1. interstitial H near the SiO₂/Si₀.₇₅Ge₀.₂₅(110) interface, with the Si₀.₇₅Ge₀.₂₅ strained to Si, 8.5 Å into the Si0.75Ge0.25 from interface 2, bonded to 2 Si at charge +1, bonded to 1 Si at charge -1: TASK (remark: one site in one model; a metastable level in HSE06; the same calculation in HSE06 missed its lab check) E(+1/0) − E_V, with E_V of Si₀.₇₅Ge₀.₂₅ 0.58 eV, E(0/-1) − E_V, with E_V of Si₀.₇₅Ge₀.₂₅ 0.08 eV
2. a Ge vacancy near the interface of pseudomorphic Si0.75Ge0.25 on Si(001), 4.9 Å into the Si0.75Ge0.25 from interface 1, at a site bonded to 1 Ge + 3 Si: r2SCAN meta-GGA (remark: one site in one model; the same calculation in HSE06 missed its lab check) E(0/-1) − E_V, with E_V of Si₀.₇₅Ge₀.₂₅ 0.29 eV, E(-1/-2) − E_V, with E_V of Si₀.₇₅Ge₀.₂₅ 0.51 eV
3. Si vacancy near the interface of HfO2/SiO2 on Si0.75Ge0.25(001) strained to Si, 1.7 Å into the Si0.75Ge0.25 from interface 1, the upper (001) face of Si0.75Ge0.25 against SiO2, at a site bonded to 1 Ge + 3 Si: r2SCAN meta-GGA (remark: one site in one model; one charge is only metastable; a nearby site is lower; a lower state of another sort isn't counted; includes a wider rearrangement of the stack; the same calculation in HSE06 missed its lab check) E(+1/0) − E_V, with E_V of Si₀.₇₅Ge₀.₂₅ -0.50 eV